First-principles data

GGA-PBEsol gives Al2InGa3As2Sb4 in C2 (remark: doubtful: the cell and its end members may not have kept one structure) a ΔE_mix vs. C222 In3Ga3As2Sb4 and C222 Al3Ga3As2Sb4 of 7.179 meV atom⁻¹.
SevenNet-l3i5 (machine-learned potential) gives AlIn2Ga3As2Sb4 in C222 (remark: doubtful: the cell and its end members may not have kept one structure) a ΔE_mix vs. C222 In3Ga3As2Sb4 and C222 Al3Ga3As2Sb4 of 5.897 meV atom⁻¹.